Computed values

We ran PET-OMAD-S (machine-learned potential) on a C3HfNb2(100) slab (C2/m) (9.6 Å thick) and found that its γ_surf is 3.40 J/m^2. We ran PET-OMat-S (machine-learned potential) on the (100) surface of TaNbAsP (Imm2) (10.1 Å film) and found that its γ_surf is 2.33 J/m^2. We ran SevenNet-0 (machine-learned potential) on the (11-20) surface of Ga3AlP3As (R3m) (9.7 Å film) and found that its γ_surf is 0.68 J/m^2. We ran r2SCAN meta-GGA on a chalcopyrite As2MgSn(110) slab (8.6 Å thick) and found that its γ_surf is 0.66 J/m^2. We ran DFT (PBE) on the (100) surface of matlockite-type BaFCl (P4/nmm) (8.7 Å film) (remark: doubtful: it includes the strain energy of another functional's geometry) and found that its γ_surf is 0.42 J/m^2. We ran DFT-LDA on a WC-type MoN(11-20) slab (P-6m2) (8.6 Å thick) (remark: doubtful: it includes the strain energy of another functional's geometry) and found that its γ_surf is 2.43 J/m^2. We ran r2SCAN meta-GGA on an In2PSb(11-20) slab (R-3m) (8.0 Å thick) (remark: doubtful: it includes the strain energy of another functional's geometry) and found that its γ_surf is 0.55 J/m^2. We ran DFT (PBE) on a NiPd(100) slab (C2/m) (4.3 Å thick) and found that its γ_surf is 1.52 J/m^2.